Simulation summary

clean (111) surface of platinum, one impact of a neutral 14.3 eV Xe atom, incident at 45° from the normal, on a line that passes 0.70 Å from Pt at the top and 1.57 Å from Pt at the top, slab at 0 K, at the moment of the greatest force on the projectile; r²SCAN (remark: not checked against measurements; one trajectory, not a mean); potential energy referenced to the undisturbed surface and a distant projectile: 7.42 eV